First-principles data

optB88-vdW gives HfTiO₄ (C2) (-1% (001) biaxial strain) a total energy per atom referenced to zero strain of 1.976 meV atom⁻¹ and a mean biaxial stress (tension positive) of -2.074 GPa. EAM (force field) predicts that Co₂Ni (Cm) (ε_[001] = +1%, uniaxial) has a total energy per atom referenced to zero strain of 0.445 meV atom⁻¹ and a σ (uniaxial, tension positive) of 1.209 GPa. PET-MAD-S 1.6+D3(BJ) (machine-learned potential) predicts that LiH (Fm3̄m) (ε_[111] = -1%, uniaxial) has a total energy per atom referenced to zero strain of 0.276 meV atom⁻¹ and a σ (uniaxial, tension positive) of -1.135 GPa. GGA-PBE gives ScGaO₃ (Cm) (-2.4% (010) biaxial strain) a total energy per atom referenced to zero strain of 13.21 meV atom⁻¹ and a mean biaxial stress (tension positive) of -7.711 GPa. PET-OMat-S (machine-learned potential) gives GeSn₇ (P4̄3m) (ε_[110] = +0.8%, uniaxial) a total energy per atom referenced to zero strain of 0.295 meV atom⁻¹ and a σ (uniaxial, tension positive) of 0.380 GPa. GFN1-xTB (tight binding) predicts that SnSi₃Ge₄ (I4̄2m) (+2.4% shear, axes [001] and [110]) has a total energy per atom referenced to zero strain of 1.824 meV atom⁻¹ and a shearing stress of 1.005 GPa. PET-OMAD-S (machine-learned potential) gives Mg₂SnSiN₄ (I4̄) (-1% (001) biaxial strain) a total energy per atom referenced to zero strain of 1.073 meV atom⁻¹ and a mean biaxial stress (tension positive) of -1.440 GPa. GFN1-xTB (tight binding) predicts that In₂GaAlN₄ (Pm) (+2% (010) biaxial strain) has a total energy per atom referenced to zero strain of 5.601 meV atom⁻¹ and a mean biaxial stress (tension positive) of 3.001 GPa. MACE-MPA-0 (machine-learned potential) predicts that Zr3N2O3 (Cmc21) (+2% biaxial strain in the (100) plane, other dimensions held) has a total energy per atom referenced to zero strain of 12.16 meV atom⁻¹ and a mean biaxial stress (tension positive) of 6.243 GPa. PET-OMAD-S (machine-learned potential) predicts that Ga3AlN4 (P3m1) (-1.6% uniaxial strain along [0001]) has a total energy per atom referenced to zero strain of 3.069 meV atom⁻¹ and a σ (uniaxial, tension positive) of -5.414 GPa. GGA-PBEsol gives Ca₂Mg₂OF₆ (Pmmn) (-2% (001) biaxial strain) a total energy per atom referenced to zero strain of 5.890 meV atom⁻¹ and a mean biaxial stress (tension positive) of -3.446 GPa. GGA-PBE predicts that ScAlN₂ (P4/mmm) (-2% (001) biaxial strain) has a total energy per atom referenced to zero strain of 11.84 meV atom⁻¹ and a mean biaxial stress (tension positive) of -9.585 GPa. GGA-PBE predicts that a sheet of WS₂ (strained +0.5% along both in-plane axes) has a total energy per atom referenced to zero strain of 0.727 meV atom⁻¹ and an average in-plane stress σ2D (+ tensile, − compressive) of 0.876 N/m. MACE-MPA-0 (machine-learned potential) gives rhombohedral BiFeO₃ (R3c) (ε_[0001] = +3%, uniaxial) (remark: not the ground state) a total energy per atom referenced to zero strain of 4.425 meV atom⁻¹ and a σ (uniaxial, tension positive) of 3.628 GPa. DFT-LDA gives NiAs-type FeTe (+1% [0001] uniaxial strain, lateral dimensions fixed) (remark: doubtful) a total energy per atom referenced to zero strain of 1.291 meV atom⁻¹ and a σ (uniaxial, tension positive) of 1.662 GPa. GGA-PBEsol gives Pb₂MoWO₈ (I4̄) (ε_[110] = -2%, uniaxial) a total energy per atom referenced to zero strain of 1.813 meV atom⁻¹ and a σ (uniaxial, tension positive) of -1.879 GPa. GGA-PBE predicts that MgSb2O6 (P42/mnm) (-1.5% biaxial strain in the (001) plane) has a total energy per atom referenced to zero strain of 5.293 meV atom⁻¹ and a mean biaxial stress (tension positive) of -4.651 GPa. GGA-PBEsol predicts that chalcopyrite BeSiN₂ (ε_[001] = +2.4%, uniaxial) has a total energy per atom referenced to zero strain of 4.560 meV atom⁻¹ and a σ (uniaxial, tension positive) of 7.673 GPa. PET-MAD-S 1.6 (machine-learned potential) predicts that Ba₂ZrTiO₆ (P4/mmm) (+1% biaxial strain in (100), no Poisson relaxation) has a total energy per atom referenced to zero strain of 3.284 meV atom⁻¹ and a mean biaxial stress (tension positive) of 3.709 GPa. PET-OMat-S (machine-learned potential) gives Pd₃AuSn₂ (P3̄m1) (ε_[11̄00] = +2%, uniaxial) a total energy per atom referenced to zero strain of 1.168 meV atom⁻¹ and a σ (uniaxial, tension positive) of 1.018 GPa. PET-OMat-S (machine-learned potential) gives Re₃B (Cmcm) (ε_[100] = -2.4%, uniaxial) a total energy per atom referenced to zero strain of 8.067 meV atom⁻¹ and a σ (uniaxial, tension positive) of -8.784 GPa. SevenNet-l3i5 (machine-learned potential) gives MnZnO₂ (P3m1) (+3% biaxial strain in (0001), no Poisson relaxation) a total energy per atom referenced to zero strain of 14.93 meV atom⁻¹ and a mean biaxial stress (tension positive) of 5.838 GPa. PET-OMAD-S (machine-learned potential) gives YTiZr₂ (P3m1) (-1.5% (0001) biaxial strain) a total energy per atom referenced to zero strain of 4.671 meV atom⁻¹ and a mean biaxial stress (tension positive) of -2.265 GPa. EAM (force field) predicts that TaPt₃ (Pmmn) (-1% (001) biaxial strain) has a total energy per atom referenced to zero strain of 1.777 meV atom⁻¹ and a mean biaxial stress (tension positive) of -1.739 GPa.